Relaxed structures from a DFT study of the Σ7 (0001) twist grain boundary in hcp Hf

They can include metastable forms and reference structures, such as a clean host or a free molecule. Learned potentials proposed many of the starting structures, and made any amorphous part.

One form of the boundary (Hf84), relaxed in r2SCAN:
84
Lattice="7.3287 4.2312 -0.0014 -7.3287 4.2312 -0.0014 0 -2.2935 30.5168" pbc="T T T"
Hf 2.798 1.814 1.25
Hf -0.344 2.419 1.242
Hf 4.881 4.237 1.242
Hf 1.744 4.83 1.243
Hf 0.697 7.856 1.248
Hf -3.49 3.019 1.254
Hf -1.397 5.443 1.256
Hf -0.719 0.618 3.808
Hf 4.55 2.435 3.799
Hf 1.414 3.01 3.79
Hf -1.75 3.63 3.816
Hf -4.864 4.243 3.812
Hf 3.465 5.436 3.796
Hf 0.348 6.012 3.816
Hf -6.634 3.621 6.18
Hf 2.878 1.792 6.297
Hf -0.303 2.445 6.254
Hf -3.478 2.968 6.284
Hf 4.865 4.322 6.292
Hf 1.686 4.771 6.314
Hf -1.459 5.451 6.291
Hf 1.686 2.54 8.944
Hf -1.459 1.86 8.967
Hf 4.865 2.989 8.966
Hf -3.478 4.343 8.975
Hf -0.303 4.865 9.004
Hf 2.878 5.519 8.961
Hf -6.634 3.689 9.078
Hf 0.348 1.298 11.442
Hf -4.864 3.068 11.446
Hf -1.75 3.681 11.442
Hf 3.465 1.875 11.462
Hf 1.414 4.301 11.468
Hf 4.55 4.875 11.459
Hf -0.719 6.693 11.45
Hf 0.697 -0.545 14.01
Hf -1.397 1.868 14.002
Hf 1.744 2.481 14.015
Hf 4.881 3.074 14.016
Hf -3.49 4.292 14.004
Hf -0.344 4.892 14.016
Hf 2.798 5.497 14.008
Hf -2.798 0.662 16.508
Hf 0.344 1.267 16.5
Hf 3.49 1.867 16.512
Hf -4.881 3.085 16.5
Hf -1.744 3.678 16.501
Hf 1.397 4.291 16.514
Hf -0.697 6.704 16.506
Hf -1.414 1.858 19.048
Hf 0.719 -0.534 19.066
Hf -4.55 1.283 19.057
Hf 1.75 2.478 19.074
Hf 4.864 3.091 19.07
Hf -3.465 4.284 19.054
Hf -0.348 4.861 19.074
Hf 6.634 2.469 21.438
Hf 0.303 1.294 21.512
Hf 3.478 1.816 21.542
Hf 1.459 4.299 21.549
Hf -2.878 0.64 21.555
Hf -4.865 3.17 21.55
Hf -1.686 3.619 21.572
Hf 1.459 0.708 24.225
Hf -1.686 1.388 24.202
Hf -4.865 1.837 24.224
Hf 3.478 3.191 24.233
Hf -2.878 4.367 24.219
Hf 6.634 2.538 24.337
Hf 0.303 3.714 24.262
Hf -0.348 0.146 26.701
Hf -3.465 0.723 26.72
Hf 4.864 1.916 26.704
Hf 1.75 2.529 26.7
Hf -1.414 3.149 26.726
Hf -4.55 3.724 26.718
Hf 0.719 5.541 26.708
Hf -0.697 -1.697 29.268
Hf 1.397 0.716 29.26
Hf -1.744 1.329 29.273
Hf -4.881 1.922 29.274
Hf 3.49 3.14 29.262
Hf 0.344 3.74 29.274
Hf -2.798 4.345 29.266

One form of the boundary (Hf84), relaxed in r2SCAN:
84
Lattice="7.3287 4.2312 0.0029 -7.3287 4.2312 -0.0024 3.9782 -1.3319 30.5203" pbc="T T T"
Hf -3.314 3.931 1.244
Hf -6.45 4.53 1.243
Hf 1.918 5.749 1.242
Hf -1.224 6.344 1.249
Hf 2.958 2.717 1.25
Hf -0.175 3.324 1.251
Hf 5.064 5.14 1.257
Hf 1.202 2.1 3.804
Hf -1.919 2.751 3.819
Hf -5.037 3.337 3.792
Hf 6.481 3.91 3.812
Hf 3.3 4.523 3.803
Hf 0.173 5.129 3.814
Hf -2.98 5.755 3.794
Hf 5.07 5.137 6.18
Hf 1.926 5.786 6.249
Hf 0.892 0.214 6.304
Hf 2.878 2.751 6.279
Hf -0.11 3.319 6.317
Hf -3.266 3.993 6.319
Hf -1.266 6.308 6.261
Hf -4.543 3.253 8.94
Hf 1.792 4.414 8.944
Hf 0.79 1.543 8.98
Hf 3.979 1.994 8.954
Hf -1.363 3.884 9.011
Hf -0.218 6.909 8.997
Hf 4.957 5.068 9.078
Hf 5.311 3.233 11.448
Hf 0.083 5.075 11.444
Hf 3.191 5.697 11.44
Hf -0.955 2.063 11.457
Hf 2.192 2.667 11.457
Hf 8.446 3.886 11.467
Hf -3.089 4.46 11.47
Hf 0.778 1.458 14.016
Hf 3.913 2.048 14.018
Hf 7.058 2.662 14.007
Hf -4.466 3.262 14.008
Hf -1.325 3.871 14.018
Hf 1.822 4.471 14.002
Hf 4.959 5.076 14.012
Hf -0.97 2.056 16.507
Hf 2.167 2.661 16.517
Hf 5.314 3.262 16.501
Hf 8.455 3.871 16.511
Hf -3.069 4.47 16.512
Hf 0.076 5.084 16.501
Hf 3.211 5.675 16.503
Hf 7.078 2.672 19.049
Hf 0.798 1.435 19.079
Hf 3.906 2.057 19.075
Hf -4.457 3.246 19.052
Hf -1.322 3.899 19.071
Hf 1.797 4.466 19.062
Hf 4.945 5.069 19.062
Hf -0.968 2.065 21.441
Hf 4.208 0.224 21.522
Hf 5.352 3.248 21.508
Hf 3.199 5.589 21.539
Hf 2.197 2.718 21.575
Hf 8.532 3.879 21.579
Hf 0.01 5.138 21.565
Hf 7.255 3.139 24.2
Hf 4.099 3.813 24.202
Hf 1.111 4.381 24.24
Hf 3.097 6.918 24.215
Hf 5.255 0.824 24.258
Hf 2.064 1.346 24.27
Hf -1.081 1.996 24.338
Hf 6.969 1.378 26.725
Hf 3.817 2.004 26.705
Hf 0.689 2.609 26.716
Hf -2.492 3.222 26.707
Hf 9.026 3.795 26.727
Hf 5.908 4.382 26.7
Hf 2.788 5.032 26.715
Hf 5.213 0.788 29.27
Hf 2.071 1.384 29.277
Hf -1.074 1.992 29.262
Hf 10.439 2.602 29.276
Hf 7.303 3.201 29.275
Hf 4.164 3.809 29.268
Hf 1.031 4.416 29.269

One form of the boundary (Hf84), relaxed in r2SCAN:
84
Lattice="7.3287 4.2312 0 -7.3287 4.2312 0 -4.8858 0 30.5021" pbc="T T T"
Hf 2.965 2.72 1.24
Hf -0.174 3.323 1.24
Hf -6.455 4.535 1.24
Hf -3.322 3.93 1.253
Hf 5.064 5.143 1.253
Hf 1.922 5.737 1.253
Hf -1.221 6.347 1.256
Hf 1.221 2.116 3.807
Hf -1.937 2.739 3.791
Hf -5.068 3.3 3.791
Hf 3.34 4.539 3.791
Hf 0.196 5.11 3.818
Hf -3.001 5.738 3.818
Hf -0.859 8.193 3.818
Hf -1.221 6.347 6.183
Hf -2.207 0.955 6.301
Hf 2.93 2.798 6.276
Hf -0.224 3.254 6.276
Hf -3.388 3.958 6.301
Hf -6.37 4.526 6.276
Hf 1.931 5.665 6.301
Hf -0.236 0.955 8.95
Hf 0.945 3.958 8.95
Hf -4.374 5.665 8.95
Hf -5.373 2.798 8.975
Hf -2.219 3.254 8.975
Hf 3.927 4.526 8.975
Hf -1.221 6.347 9.069
Hf -3.664 2.116 11.444
Hf -2.638 5.11 11.433
Hf 0.558 5.738 11.433
Hf -1.584 8.193 11.433
Hf -0.506 2.739 11.46
Hf 2.625 3.3 11.46
Hf -5.783 4.539 11.46
Hf -5.407 2.72 14.011
Hf -2.269 3.323 14.011
Hf 0.879 3.93 13.998
Hf 4.012 4.535 14.011
Hf -7.507 5.143 13.998
Hf -4.365 5.737 13.998
Hf -1.221 6.347 13.995
Hf -3.664 2.116 16.507
Hf -0.521 2.726 16.504
Hf 2.621 3.32 16.504
Hf -8.898 3.928 16.491
Hf -5.764 4.533 16.504
Hf -2.617 5.14 16.491
Hf 0.522 5.742 16.491
Hf 0.897 3.923 19.042
Hf -7.511 5.162 19.042
Hf -4.38 5.724 19.042
Hf -3.301 0.27 19.069
Hf -5.444 2.724 19.069
Hf -2.247 3.353 19.069
Hf -1.221 6.347 19.058
Hf -3.664 2.116 21.434
Hf -8.813 3.937 21.527
Hf -2.667 5.208 21.527
Hf 0.487 5.664 21.527
Hf -0.512 2.797 21.552
Hf -5.831 4.505 21.552
Hf -4.65 7.507 21.552
Hf -6.817 2.797 24.201
Hf 1.485 3.937 24.226
Hf -1.498 4.505 24.201
Hf -4.662 5.208 24.226
Hf -7.816 5.664 24.226
Hf -2.678 7.507 24.201
Hf -3.664 2.116 24.32
Hf -4.027 0.27 26.684
Hf -1.884 2.724 26.684
Hf -5.081 3.353 26.684
Hf -8.226 3.923 26.711
Hf 0.182 5.162 26.711
Hf -2.949 5.724 26.711
Hf -6.107 6.347 26.695
Hf -3.664 2.116 29.246
Hf -6.808 2.726 29.249
Hf -9.95 3.32 29.249
Hf -1.564 4.533 29.249
Hf 1.569 3.928 29.262
Hf -4.712 5.14 29.262
Hf -7.85 5.742 29.262

The cleaved cell (Hf6, net moment 1.7 μB), relaxed in r2SCAN:
6
Lattice="3.1409 -0.6045 0 -1.047 3.0223 0 0 0 28.1395" pbc="T T F"
Hf 1.748 0.606 7.844
Hf 0.352 1.815 10.227
Hf 1.748 0.606 12.838
Hf 0.352 1.815 15.301
Hf 1.748 0.606 17.912
Hf 0.352 1.815 20.296
